First-principles data

Interstitial Fe next to interstitial H in diamond cubic Si (Fd-3m) (charge +2, spin 3/2, about Cs symmetry, nucleus: Si with 4 Si at 2.34 to 2.36 Å, 4.54 Å from the atom with the most spin) was studied in PBEsol on HSE06 geometries, where its net unpaired spin inside the atomic Voronoi polyhedron equals 0.016 electrons.
Within r2SCAN on HSE06 geometries, the point defect Cr_Si in 4H-silicon carbide (4H polytype, charge 0, spin 1, on the quasi-cubic site of Si, about C3v symmetry, nucleus: C with 4 Si at 1.89 to 1.90 Å, 3.11 Å from the atom with the most spin) is found to have a net unpaired spin inside the atomic Voronoi polyhedron of -0.006 electrons.
The point defect Ag_Si in alpha-quartz silicon dioxide (P3_221, #154) (charge 0, spin 1/2, about C2 symmetry, nucleus: Ag with 4 O at 1.89 to 2.05 Å, part of the defect, 2.05 Å from the atom with the most spin) was studied in DD-PBE0 on HSE06 geometries (remark: HSE06, which gave the structure, may spread the hole too far), where its net unpaired spin inside the atomic Voronoi polyhedron equals -0.073 electrons.
The H_i-La_Hf associate in m-hafnium dioxide (charge +1, spin 1/2, about C1 symmetry, nucleus: Hf with 7 O at 2.00 to 2.32 Å, 2.1 Å from the atom with the most spin) was studied in r2SCAN on HSE06 geometries, where its net unpaired spin inside the atomic Voronoi polyhedron equals -0.012 electrons.